Calculated properties

We ran DFT-PBE on trigonal Ti2C(11-20) in R-3m (4.6 Å thin film) and found that its E_surf is 2.9 J/m2.

When PdCo2IrSi8 in P2/m is calculated with DFT (LDA), the ΔH_f is -0.5 eV atom⁻¹.